SrAg6Al4Ge2O12 [C2/m] | r2SCAN | resistivity–mean free path product: 51.7 10⁻¹⁶ Ω m² | ρλ along the best axis: 34.4 10⁻¹⁶ Ω m² | charge-current spin polarization Pj (majority spin positive): 0.00 %
BeSiO3 [C222] | DD-RSH-CAM | computed band gap Eg: 10.2 eV